First-principles data

We ran HSE06 ΔSCF on r2SCAN+rVV10 geometries on a Cl atom (bonded to Hf, and to Hf of the surface) of intact adsorbed HfCl4 on hydroxylated (-111) surface of monoclinic HfO2 (2.3 terminal OH/nm², 2.3 bridging OH/nm², 2.3 H2O/nm²) (coverage 0.76 per nm²) (remark: its lab check passed, but had no case like this; a bond of the surface opens) and found that its core-level Cl 2p3/2 binding energy (from the vacuum level of the adsorbate-free surface, calibrated to one measured line) is 204.01 eV.
We ran DFT-HSE06 on an adatom of Ti on free-standing monolayer WSe2 (2H) under 2% biaxial compression (remark: the same atoms are lower as another defect; such values missed their lab check) and found that its transition level above valence band (+1/0) is 1.25 eV, its transition level below conduction band (+1/0) is 0.90 eV, its transition level relative to the vacuum level (+1/0) is -4.15 eV, its transition level above valence band (0/-1) is 2.43 eV, its transition level below conduction band (0/-1) is -0.28 eV and its transition level relative to the vacuum level (0/-1) is -2.97 eV.
When diffusion of the pair of substitutional B and a vacancy on Si sites along the coincidence interface of tetragonal MoSi2(110) with Ti-terminated TiN(111) (matched at 4:9 surface cells, rotated by 0.1°, TiN strained by 0.9% and 0.6%) is calculated with DFT-PBEsol (remark: the same calculation in r2SCAN missed its lab check; an idealized interface), the migration barrier (along [-111]) is 2.35 eV, the migration barrier (in the plane, perpendicular to [-111]) is 2.35 eV, the migration barrier in the easiest direction minus the bulk's is 1.73 eV and the migration barrier in the easiest direction minus the bulk's, plus the segregation energy is 0.18 eV.
When the band of the Si-O stretch of OH bonded to Si (mixed with the bend of OH bonded to Si; motion of the slab's own bonds; 6 modes per cell) at the reacting site before the step O-H* + SiMe3(NMe2) → O-SiMe3* + HNMe2 on α-cristobalite SiO2(101) slab bearing 4.9 single silanols (≡Si-OH) per square nanometer of surface (1.6 nm² cell) is calculated with r2SCAN+rVV10 (remark: such values missed their lab check in r2SCAN+rVV10), the harmonic wavenumber (intensity-weighted mean) is 916 cm-1 and the harmonic wavenumber with D in place of H is 879 cm-1.
We ran DFT-HSE06 on a Sb–Zn defect pair (Sb_Sn–Zn_Sn) in rutile SnO2 [#136] (charge 0, spin 1/2, about Cs symmetry, nucleus: Sn with 6 O at 2.06 to 2.08 Å, 4.8 Å from the atom with the most spin, mean of 2 alike) (remark: the isotropic part lacks core polarization) and found that its isotropic ¹¹⁹Sn hyperfine coupling a is 12.2 MHz and its axial ¹¹⁹Sn hyperfine coupling b (A∥ = a + 2b) is -0.79 MHz.
When a free-standing (001) slab of antipolar orthorhombic (Pbca) ZrO2 with 6 cation layers (indexed on a 10.1 × 5.3 × 5.1 Å cell, bare, doped with 1 Al for Zr and 1 interstitial H per 53 Å² cell, dopants in the middle layers) is calculated with r2SCAN on r2SCAN+rVV10 geometries (remark: not checked against measurements; includes a lasting rearrangement of the host; includes a rearrangement of a face), the solution energy (taking up corundum and H2O and giving off monoclinic ZrO2) is 0.833 eV per Al and the magnitude of the change on doping in the vacuum-level step is 1.07 eV.
When MgZnO2 (Pmc21) with Cl replacing 6.25% of the O atoms, i.e. 2.6×10²¹ Cl atoms per cm³ (ordered alloy, periodic array of neutral dopants, site beside 2 Mg and 2 Zn, at the undoped r2SCAN lattice, site symmetry m, no spin-orbit coupling) is calculated with LAK on r2SCAN geometries (remark: the same calculation in HSE06 missed its lab check; another form is close in energy, and other methods may prefer it), the rise of the absorption edge (undoped host with as many electrons in rigid bands) is 1.577 eV, the optical effective mass (undoped host with as many electrons in rigid bands) is 0.596 m_e and the unscreened plasma energy (undoped host with as many electrons in rigid bands) is 2.47 eV.
We ran r2SCAN molecular dynamics on a primary knock-on nitrogen atom in BN (hexagonal BN structure, bonded to 3 B, 192-atom cell at 0 K, at r2SCAN+rVV10's lattice, kicked along [0.76 -1 0.24 -0.22], 24° from pointing at a bonded neighbour, on a line that passes 0.6 Å from the B atom 1.3 Å ahead, one trajectory after a recoil of 32.6 eV) and found that its kinetic energy of the struck atom (at 26.29 fs) is 3.86 eV, its kinetic energy of the struck atom (at 38.71 fs) is 2.40 eV, its kinetic energy of the struck atom (at 57.81 fs) is 0.17 eV, its kinetic energy of the struck atom (at 88.84 fs) is 0.48 eV, its kinetic energy of the struck atom (at 131.97 fs) is 0.30 eV and its kinetic energy of the struck atom (at 196.59 fs) is 0.04 eV.
We ran DFT-r2SCAN on an O atom (bonded to 1 In and 2 Ga; 2.95 Å from the defect) at interstitial H (charge +1; as a hydroxyl; nearest metals Ga at 2.3 Å, In at 2.4 Å, Ga at 2.6 Å, In at 3.0 Å and In at 3.4 Å) in amorphous ternary oxide containing indium and gallium in a mole ratio of 2 to 1 (remark: not checked against measurements; a learned potential made the glass; without the cell's charged background, about 0.2 eV higher per unit of positive charge; with the core hole its sign may differ) and found that its initial-state O 1s binding-energy shift (relative to its element's mean in the defect-free film) is -0.51 eV and its initial-state O 1s binding-energy shift (relative to the same atom without the defect) is 0.00 eV.
When one H2 molecule on free-standing graphene with a divacancy whose 4 rim atoms each carry one H is calculated with rev-vdW-DF2 on r2SCAN+rVV10 geometries (remark: r2SCAN+rVV10 missed its lab check on the few such cases measured; one such state, which may not be the lowest), the energy relative to the free gas (dissociated and chemisorbed) is 0.256 eV.
When a rearranged form of bare monoclinic ZrO2(001), after adsorbing 0.9 HBr per nm² (1.07 nm² cell) is calculated with r2SCAN+rVV10, the number of broken back bonds in the cell is 0.
When Al(CH3CH(CH2)CH3)2(iPr-amd) adsorbed on Al/Cu-terminated θ-CuAl2(101) (iPr-amd: N,N'-diisopropylacetamidinate) is calculated with RPBE//rev-vdW-DF2 (remark: the same calculation in rev-vdW-DF2 missed its lab check), the adsorption energy (negative if bound) is 1.25 eV and the formation energy (against Al(s), CH4(g), NH3(g) and H2(g)) is 15.06 eV.
When Ca on Y's site next to N on O's site in cubic Y2O3 [Ia-3] (charge +1, C1 symmetry, local vibrational mode: the only one, mainly a stretch of O-N) is calculated with DFT-r2SCAN, the share of the mode's kinetic energy (on the defect's N) is 0.55, the share of the mode's kinetic energy (on an O 1.40 Å from the defect's N) is 0.44 and the angle of the motion from a ⟨110⟩ direction (for the defect's N) is 10 degrees.
When a P vacancy (V_P) in 3C-GaP (net spin 0 μB at charge +3 and 1 μB at charge +2) is calculated with DFT-HSE06 (remark: one charge is never the lowest (negative U); such barriers missed their lab check, and real ones can be far lower), the classical capture barrier from the configuration-coordinate curves (hole capture at charge +2) is 0.02 eV and the Marcus capture barrier (hole capture at charge +2) is 0.01 eV.
When an As dopant on a La site (As_La) in cubic La2O3 (on the 8a site with 6 O neighbours at a mean 2.45 Å, with the pure elements as reservoirs) is calculated with r2SCAN with HSE06 band edges (remark: not checked against measurements), the formation energy with Fermi level in mid gap is 6.69 eV and the most stable charge with Fermi level in mid gap is 0.00 e.
We ran optB86b-vdW on r2SCAN geometries on Mn diffusion via vacancies in IrAl [#221] (on Ir's site, paired with a vacancy of Ir) (remark: the same calculation in r2SCAN missed its lab check; may not be converged with the cell's size; an upper bound) and found that its activation energy of diffusion at a fixed vacancy concentration is 4.58 eV.